Computed values

When non-crystalline Ga0.3As0.15Se0.55 is calculated with r2SCAN with HSE06's shift (remark: a learned potential made the glass), the refractive index at 1550 nm is 2.671.
We ran r2SCAN with HSE06's shift on non-crystalline Ge0.21Si0.4Te0.39 (remark: a learned potential made the glass) and found that its refractive index at 1550 nm is 3.908.
When non-crystalline Ge0.2Si0.06Te0.74 is calculated with r2SCAN with HSE06's shift (remark: a learned potential made the glass), the refractive index at 1550 nm is 4.129.
We ran r2SCAN with HSE06's shift on non-crystalline Ge0.29Se0.36S0.35 (remark: a learned potential made the glass) and found that its refractive index at 1550 nm is 2.187.
When amorphous As48Ge20Te17S15 is calculated with r2SCAN with HSE06's shift (remark: a learned potential made the glass), the refractive index at 1550 nm is 3.878.
We ran r2SCAN with HSE06's shift on non-crystalline As0.4Se0.12S0.48 (remark: a learned potential made the glass) and found that its refractive index at 1550 nm is 2.507.
We ran r2SCAN with HSE06's shift on non-crystalline Sn0.08As0.2Te0.42Se0.3 (remark: a learned potential made the glass) and found that its refractive index at 1550 nm is 3.758.
When non-crystalline Sb0.15Te0.49Se0.36 is calculated with r2SCAN with HSE06's shift (remark: a learned potential made the glass), the refractive index at 1550 nm is 4.438.
We ran r2SCAN with HSE06's shift on non-crystalline Ge0.2Sb0.05Te0.27Se0.48 (remark: a learned potential made the glass) and found that its refractive index at 1550 nm is 2.981.
When non-crystalline Si0.37As0.06Se0.57 is calculated with r2SCAN with HSE06's shift (remark: a learned potential made the glass), the refractive index at 1550 nm is 2.254.
We ran r2SCAN with HSE06's shift on non-crystalline As0.4Te0.45Se0.15 (remark: a learned potential made the glass) and found that its refractive index at 1550 nm is 4.000.
We ran r2SCAN with HSE06's shift on non-crystalline Sb0.05Te0.59Se0.36 (remark: a learned potential made the glass) and found that its refractive index at 1550 nm is 4.373.